Computed values

When an F atom (bonded to W; one of 5 alike) of intact adsorbed WF6 on a-Si3N4 with 4.3 NH2/nm² and 4.3 NH/nm² (coverage 0.86 per nm²) is calculated with HSE06 ΔSCF on r2SCAN+rVV10 geometries (remark: its lab check passed, but had no case like this; one small patch, and a learned potential made the glass; the surface is metastable, as it has a lower form; partly dissociated, with a bond stretched by over 18%; less sure, as electrons probably drifted into a level that the hole pulls down), the F 1s BE (vs. E_vac of the adsorbate-free surface, one-point calibration to experiment) is 689.23 eV.
When polar orthorhombic ZrO2 (space group Pca2_1) with 3.12% of the cations replaced by Y and 3.12% by Nb (stress-free, one quasi-random Zr30YNbO64 cell, uniform polarization reversal with the polar and spacer layers swapping roles) is calculated with DFT (PBEsol) (remark: not checked against measurements), the total energy change on polarization reversal with the dopant configuration frozen is 0.1 meV per formula unit and the Ps along c (ΔP/2) is 54.1 μC/cm2.